DFT results

r²SCAN run on TaNbSi2N6 (space group P21/c, #14) finished: volume = 11.8 Å³/atom
r²SCAN run on Hf8Ta4C7N4 (space group P3m1, #156) finished: shear modulus = 176 GPa, Young's modulus = 434 GPa